Computed values

BaTi₆O₁₃ (space group P1̄) by HSE06 -> theoretical minimum vertical gap between the valence and conduction bands 4.42 eV, theoretical density 4.58 g/cm³, signed distance to the hull of all other phases (positive above) 10 meV atom⁻¹